Computed values

| Crystal | Space group | System | Functional | Result |
|---|---|---|---|---|
| RhGa5Sc2O12 | P-1 | carriers: electrons | HSE06 with spin-orbit coupling where it matters, at 300 K | n-type DOS effective mass m_d* at the HSE06 level 1.79 mₑ |
| HgMnTeO6 | P312 | - | r²SCAN+U | net magnetization 0.33 μB per atom |